First-principles data

At the AM05 level, potassium hexachlorotantalate(IV) (K₂TaCl₆) (space group Fm-3m, no. 225) shows a density of states within about 0.2 eV of the Fermi level of 0.826 states/eV per atom. At the HSE06@PBE level, ordered Sn₀.₂Si₀.₈C (space group Imm2, no. 44) (-0.5% biaxial strain in the (001) plane) shows a calculated band gap of 1.7 eV. At the SevenNet-l3i5 (machine-learned potential) level, TaScLiS₄ (space group P2/m, no. 10) shows a volume of 19 Å³ per atom. At the GFN1-xTB (tight binding) level, Ru₃TiO₈ (space group P2/m, no. 10) (-3% biaxial strain in the (001) plane, other dimensions held) shows an energy relative to the unstrained cell of 21.54 meV/atom and a mean in-plane stress, positive in tension of -11.97 GPa.